DD-r²SCAN predicts that a La atom occupying a Hf lattice site (La_Hf) in baddeleyite-type HfO2 (net spin 2 μB at charge +1 and 1 μB at charge 0) (remark: the same atoms are lower as another defect; the host also self-traps holes; such values missed their lab check) has a vertical optical transition energy for hole ionization at q = +1 of 2.25 eV.